Compound; System; Theory; Remark; Quadrupole coupling C_Q of ⁶⁷Zn [MHz]
amorphous InGaZnO4; Zn atom (bonded to 4 O at 1.94 to 1.99 Å), defect-free, quenched sample 5; HSE06 on r2SCAN geometries; "such values missed their lab check; a learned potential made the glass"; 24.4